{"compound": "Al4 As1 Sb3", "space_group": "P4̄3m", "system": "interstitial H (Hᵢ), ordered alloy, under the most favorable growth conditions for the defect, Δμ_H = -0.71 eV relative to the elemental phase", "method": "r2SCAN+rVV10 with HSE06 band edges", "remark": "a lower state may be missing; not checked against measurements", "energy of formation for net charge +1 with the electron chemical potential at the VBM [eV]": 1.31, "energy of formation for net charge 0 with the electron chemical potential at the VBM [eV]": 2.40, "energy of formation for net charge -1 with the electron chemical potential at the VBM [eV]": 2.51, "midgap formation energy [eV]": 1.80}
{"compound": "Al1 Ga1 Sb2", "space_group": "P4̄m2", "system": "interstitial Mn (Mnᵢ), ordered alloy, under the most favorable growth conditions for the defect, Δμ_Mn = -0.45 eV relative to the elemental phase", "method": "r2SCAN+rVV10 with HSE06 band edges", "remark": "a lower state may be missing; not checked against measurements", "energy of formation for net charge +2 with the electron chemical potential at the VBM [eV]": 0.87, "energy of formation for net charge +1 with the electron chemical potential at the VBM [eV]": 1.37, "energy of formation for net charge -1 with the electron chemical potential at the VBM [eV]": 4.00, "energy of formation for net charge -2 with the electron chemical potential at the VBM [eV]": 5.55, "midgap formation energy [eV]": 1.92}
{"compound": "Al3 As4 In1", "space_group": "P4̄3m", "system": "interstitial Si (Siᵢ), ordered alloy, under the most favorable growth conditions for the defect, Δμ_Si = 0 eV relative to the elemental phase", "method": "r2SCAN with HSE06 band edges", "remark": "a lower state may be missing; not checked against measurements", "energy of formation for net charge +2 with the electron chemical potential at the VBM [eV]": 1.92, "energy of formation for net charge +1 with the electron chemical potential at the VBM [eV]": 3.03, "energy of formation for net charge 0 with the electron chemical potential at the VBM [eV]": 3.91, "energy of formation for net charge -1 with the electron chemical potential at the VBM [eV]": 5.86, "energy of formation for net charge -2 with the electron chemical potential at the VBM [eV]": 7.75, "midgap formation energy [eV]": 3.91}
{"compound": "HfZrO4", "space_group": "P21", "system": "Pd on Hf's site, an ordered alloy, in the growth that favours it most, with chemical potentials relative to the elements of -0.08 eV for Pd and -9.21 eV for Hf", "method": "r2SCAN with HSE06 band edges", "remark": "not checked against measurements", "energy of formation for net charge +1 with the electron chemical potential at the VBM [eV]": 1.08, "energy of formation for net charge 0 with the electron chemical potential at the VBM [eV]": 1.97, "energy of formation for net charge -1 with the electron chemical potential at the VBM [eV]": 4.08, "energy of formation for net charge -2 with the electron chemical potential at the VBM [eV]": 6.98, "energy of formation for net charge -3 with the electron chemical potential at the VBM [eV]": 10.81, "energy of formation for net charge -4 with the electron chemical potential at the VBM [eV]": 14.97}
{"compound": "B1 N1", "space_group": "F4̄3m", "system": "interstitial Au (Auᵢ), optimal growth conditions for doping, Au at 0 eV on a chemical-potential scale where the pure element is 0", "method": "r2SCAN with HSE06 band edges", "remark": "a lower state may be missing; not converged with the cell's size; not checked against measurements", "energy of formation for net charge 0 with the electron chemical potential at the VBM [eV]": 20.99}
{"compound": "zinc-blende ZnS", "system": "interstitial Co (Coᵢ), optimal growth conditions for doping, Co at 0 eV on a chemical-potential scale where the pure element is 0", "method": "r2SCAN with HSE06 band edges", "remark": "a lower state may be missing; the defect may not keep this charge in a larger cell; not checked against measurements", "energy of formation for net charge -2 with the electron chemical potential at the VBM [eV]": 10.61}
{"compound": "MgZn7Se8", "space_group": "F-43m", "system": "Ge on Se's site, an ordered alloy, on the 16e site with 4 Zn neighbours at a mean 2.47 Å, in the growth that favours it most, with chemical potentials relative to the elements of 0 eV for Ge and -1.7 eV for Se", "method": "r2SCAN with HSE06 band edges", "remark": "not checked against measurements", "energy of formation for net charge +3 with the electron chemical potential at the VBM [eV]": 0.91, "energy of formation for net charge +2 with the electron chemical potential at the VBM [eV]": 1.18, "energy of formation for net charge +1 with the electron chemical potential at the VBM [eV]": 1.62, "energy of formation for net charge 0 with the electron chemical potential at the VBM [eV]": 2.29, "energy of formation for net charge -2 with the electron chemical potential at the VBM [eV]": 5.74, "midgap formation energy [eV]": 2.29}
{"compound": "zinc-blende GaSb", "space_group": "F-43m", "system": "Pb on Ga's site, in the growth that favours it most, with chemical potentials relative to the elements of -0.07 eV for Pb and -0.42 eV for Ga", "method": "r2SCAN+rVV10 with HSE06 band edges", "remark": "an unsure finite-size correction; not checked against measurements", "energy of formation for net charge +1 with the electron chemical potential at the VBM [eV]": 0.47, "energy of formation for net charge 0 with the electron chemical potential at the VBM [eV]": 1.28, "energy of formation for net charge -1 with the electron chemical potential at the VBM [eV]": 2.24, "midgap formation energy [eV]": 0.91}
{"compound": "wurtzite BeO", "space_group": "P6₃mc", "system": "Bi dopant on a Be site (Bi(Be)), dopant-favourable growth limit, (Δμ_Bi, Δμ_Be) = (0, -3.81) eV with respect to the elements", "method": "r2SCAN with HSE06 band edges", "remark": "not converged with the cell's size; not checked against measurements", "energy of formation for net charge +1 with the electron chemical potential at the VBM [eV]": 2.79, "energy of formation for net charge 0 with the electron chemical potential at the VBM [eV]": 9.19, "energy of formation for net charge -1 with the electron chemical potential at the VBM [eV]": 16.20, "energy of formation for net charge -2 with the electron chemical potential at the VBM [eV]": 23.96, "midgap formation energy [eV]": 7.58}
{"compound": "sphalerite ZnTe", "system": "interstitial Cr (Crᵢ), Δμi = 0 for all elements, relative to the elemental phases", "method": "HSE06", "remark": "a lower state may be missing; the guest may have taken a host atom's site; a hybrid suits this metal reservoir poorly; not checked against measurements", "energy of formation for net charge -1 with the electron chemical potential at the VBM [eV]": 4.32}
{"compound": "ordered inverse spinel Zn₂SnO₄", "space_group": "P4₁22", "system": "interstitial As (Asᵢ), Δμi = 0 for all elements, relative to the elemental phases", "method": "HSE06", "remark": "a lower state may be missing; not checked against measurements", "energy of formation for net charge +3 with the electron chemical potential at the VBM [eV]": -3.41, "energy of formation for net charge +1 with the electron chemical potential at the VBM [eV]": 2.32}
{"compound": "rhombohedral LaAlO3", "space_group": "R-3c", "system": "W on La's site, with the pure elements as reservoirs", "method": "HSE06", "remark": "a hybrid suits this metal reservoir poorly; not checked against measurements", "energy of formation for net charge -2 with the electron chemical potential at the VBM [eV]": 19.33}
{"compound": "MgZn3Se4", "space_group": "P-43m", "system": "interstitial Ti, an ordered alloy, in the growth that favours it most, with chemical potentials relative to the elements of -0.95 eV for Ti", "method": "r2SCAN with HSE06 band edges", "remark": "a lower state may be missing; not checked against measurements", "energy of formation for net charge +2 with the electron chemical potential at the VBM [eV]": -0.78, "energy of formation for net charge +1 with the electron chemical potential at the VBM [eV]": 0.79, "midgap formation energy [eV]": 1.86}
{"compound": "rhombohedral MoS₂", "system": "interstitial Mn (Mnᵢ), optimal growth conditions for doping, Mn at -0.84 eV on a chemical-potential scale where the pure element is 0", "method": "r2SCAN+rVV10 with HSE06 band edges", "remark": "a lower state may be missing; not checked against measurements", "energy of formation for net charge +2 with the electron chemical potential at the VBM [eV]": 0.01, "energy of formation for net charge +1 with the electron chemical potential at the VBM [eV]": 0.93, "energy of formation for net charge 0 with the electron chemical potential at the VBM [eV]": 2.34, "energy of formation for net charge -1 with the electron chemical potential at the VBM [eV]": 3.64, "energy of formation for net charge -2 with the electron chemical potential at the VBM [eV]": 5.40, "midgap formation energy [eV]": 1.44}
{"compound": "luzonite Ga₃AlAs₄", "space_group": "P4̄3m", "system": "La dopant on a Ga site (La(Ga)), alloy with ordered site occupancies, growth conditions best suited to forming the defect, μ_La − μ_La(elemental) = -2.77 eV, μ_Ga − μ_Ga(elemental) = -0.02 eV", "method": "r2SCAN with HSE06 band edges", "remark": "not converged with the cell's size; not checked against measurements", "energy of formation for net charge +1 with the electron chemical potential at the VBM [eV]": 2.87, "energy of formation for net charge 0 with the electron chemical potential at the VBM [eV]": 2.81, "energy of formation for net charge -2 with the electron chemical potential at the VBM [eV]": 6.84, "midgap formation energy [eV]": 2.81}
{"compound": "Al7 B1 N8", "space_group": "Cm", "system": "Ba dopant on an Al site (Ba(Al)), ordered alloy, Wyckoff position 4b coordinated by 4 N atoms at 1.90 Å on average, using elemental reservoirs", "method": "HSE06", "remark": "not checked against measurements", "energy of formation for net charge +2 with the electron chemical potential at the VBM [eV]": 3.95}
{"compound": "α-As₂Te₃", "system": "Li dopant on an As site (Li(As)), 4i Wyckoff site, 3 Te neighbours, mean distance 2.67 Å, most favourable growth conditions, Δμ_Li = -1.77 eV and Δμ_As = -0.02 eV relative to the elemental phases", "method": "r2SCAN+rVV10 with HSE06 band edges", "remark": "not checked against measurements", "energy of formation for net charge 0 with the electron chemical potential at the VBM [eV]": 1.02, "energy of formation for net charge -2 with the electron chemical potential at the VBM [eV]": 1.31, "midgap formation energy [eV]": 0.55}
{"compound": "orthorhombic Ta₃N₅", "system": "Pt dopant on a Ta site (Pt(Ta)), 8f position, 6-fold N coordination at mean distance 2.09 Å, chemical potentials vs the elements: Pt -0.46 eV, Ta -1.68 eV", "method": "r2SCAN with HSE06 band edges", "remark": "not checked against measurements", "energy of formation for net charge +3 with the electron chemical potential at the VBM [eV]": 3.48, "energy of formation for net charge +2 with the electron chemical potential at the VBM [eV]": 4.89, "energy of formation for net charge +1 with the electron chemical potential at the VBM [eV]": 6.30, "energy of formation for net charge 0 with the electron chemical potential at the VBM [eV]": 6.64, "energy of formation for net charge -1 with the electron chemical potential at the VBM [eV]": 7.21, "energy of formation for net charge -2 with the electron chemical potential at the VBM [eV]": 9.64}
{"compound": "GaAl7N8", "space_group": "Cm", "system": "interstitial Ar, an ordered alloy, in the growth that favours it most, with chemical potentials relative to the elements of 0 eV for Ar", "method": "r2SCAN with HSE06 band edges", "remark": "a lower state may be missing; an unsure finite-size correction; not checked against measurements", "energy of formation for net charge +4 with the electron chemical potential at the VBM [eV]": 6.30, "energy of formation for net charge +2 with the electron chemical potential at the VBM [eV]": 7.37}
{"compound": "2H-MoTe2", "space_group": "P63/mmc", "system": "Be on Mo's site, in the growth that favours it most, with chemical potentials relative to the elements of -0.92 eV for Be and -0.92 eV for Mo", "method": "r2SCAN+rVV10 with HSE06 band edges", "remark": "not converged with the cell's size; not checked against measurements", "energy of formation for net charge 0 with the electron chemical potential at the VBM [eV]": 3.04, "midgap formation energy [eV]": 3.04}
{"compound": "Hf1 O4 Si1", "space_group": "I4₁/amd", "system": "Ru dopant on a Si site (Ru(Si)), dopant-favourable growth limit, (Δμ_Ru, Δμ_Si) = (-1.39, -7.1) eV with respect to the elements", "method": "r2SCAN with HSE06 band edges", "remark": "an unsure finite-size correction; not checked against measurements", "energy of formation for net charge +4 with the electron chemical potential at the VBM [eV]": -1.10, "energy of formation for net charge -4 with the electron chemical potential at the VBM [eV]": 24.03}
{"compound": "O3 W1", "space_group": "P2₁/c", "system": "Se dopant on an O site (Se(O)), Wyckoff site 4e with 2 W neighbors at an average distance of 1.97 Å, under the growth conditions most favorable to the defect, Δμ_Se = 0 eV and Δμ_O = -2.3 eV relative to the elemental phases", "method": "r2SCAN with HSE06 band edges", "remark": "a lower state may be missing; an unsure finite-size correction; not checked against measurements", "energy of formation for net charge +6 with the electron chemical potential at the VBM [eV]": -11.71}
{"compound": "Mg3CdTe4", "space_group": "P-43m", "system": "interstitial Ar, an ordered alloy, in the growth that favours it most, with chemical potentials relative to the elements of 0 eV for Ar", "method": "r2SCAN+rVV10 with HSE06 band edges", "remark": "a lower state may be missing; not checked against measurements", "energy of formation for net charge 0 with the electron chemical potential at the VBM [eV]": 1.68, "energy of formation for net charge -1 with the electron chemical potential at the VBM [eV]": 4.92, "energy of formation for net charge -2 with the electron chemical potential at the VBM [eV]": 7.81, "midgap formation energy [eV]": 1.68}
{"compound": "S3 Se1 Zn4", "space_group": "P4̄3m", "system": "Ta dopant on a Zn site (Ta(Zn)), alloy with ordered site occupancies, growth conditions best suited to forming the defect, μ_Ta − μ_Ta(elemental) = -0.25 eV, μ_Zn − μ_Zn(elemental) = -0.12 eV", "method": "r2SCAN with HSE06 band edges", "remark": "an unsure finite-size correction; not checked against measurements", "energy of formation for net charge +3 with the electron chemical potential at the VBM [eV]": -1.14}